According to PBEsol, Ti2CoIn [C2/m] has a density of states N(E) averaged over approximately E<sub>F</sub> ± 0.2 eV of 0.890 states/eV per atom.
According to r2SCAN, tetragonal W<sub>2</sub>MoGe<sub>3</sub>Si<sub>3</sub> (110) [I4mm] (slab thickness = 9.2 Å) has a density of states N(E) averaged over approximately E<sub>F</sub> ± 0.2 eV of 0.482 states/eV per atom.
According to HISS, trigonal Pd<sub>4</sub>Cu<sub>3</sub>Ga<sub>2</sub> [P-3m1] has a density of states N(E) averaged over approximately E<sub>F</sub> ± 0.2 eV of 0.158 states/eV per atom.
At the r2SCAN+SOC level, a 2D sheet of monoclinic PdZrWSe<sub>6</sub> [Cm] (1 ML) shows a density of states N(E) averaged over approximately E<sub>F</sub> ± 0.2 eV of 0.269 states/eV per atom.